Simulation summary

monoclinic Br6 Cu1 Ir1 K1 (#5); r2SCAN+rVV10; effective density of valence states at 300 K 1.2e+20 per cm³; distance to the next valence band of its spin 0.09 eV; distance to the valence top of the other spin 0.13 eV
Li2PbMgO4 (I-4m2); DFT-r2SCAN; mean Bader charge (Li) 0.90 e; mean Bader charge (Pb) 2.10 e; mean Bader charge (Mg) 1.75 e; mean Bader charge (O) -1.41 e
orthorhombic Au1 Gd2 La1 Mg3 Pd2 (#38); DFT-r2SCAN; nearest neighbours (Mg–Au) 2.73 Å; nearest neighbours (Mg–Pd) 2.87 Å; nearest neighbours (Gd–Pd) 3.07 Å; nearest neighbours (La–Pd) 3.08 Å
tetragonal Cu4 Sc1 Zn2 (#139); DFT-r2SCAN; formation energy -0.2 eV per atom
Hf2ZrP (Cmcm); DFT-r2SCAN; shear modulus 69.0 GPa; Young's modulus 177 GPa; Poisson ratio 0.29; density 10.3 g/cm³; hydrostatic bulk modulus 138 GPa; universal anisotropy index 0.61
orthorhombic thallium metavanadate (#57); DFT-r2SCAN; distance to the next valence band 0.00 eV
CaPd6Au6 (Immm); DFT-r2SCAN; mean interband ε2 from 800 to 2500 nm 35
beta-MgCl2 (P-3m1); r2SCAN+rVV10; bulk modulus 24 GPa
orthorhombic potassium strontium vanadate (#19); DFT-HSE06; theoretical least direct gap 5.52 eV; theoretical band gap with spin-orbit coupling 5.50 eV
NaCaPaO4 (Imma); r2SCAN shifted to the HSE06 gap; onset of direct absorption at 1 per μm 5.41 eV; theoretical onset above band gap 0.16 eV; onset of direct absorption at 10 per μm 6.33 eV; direct absorption at 589 nm 0.00 per μm; efficiency of an ideal solar cell 0.5 μm thick by direct absorption 0.0 %
empressite (AgTe); r2SCAN+rVV10; energy above hull 8 meV/atom; cohesive energy 2.89 eV/atom; density 7.55 g/cm³; formation energy with spin-orbit coupling -0.046 eV/atom; vs lab value: density 7.51 g/cm³ (empressite, 298 K)
Ni5Ir3 (Cmmm); DFT-r2SCAN; log moment slope with log volume 12.5; hydrostatic bulk modulus 254 GPa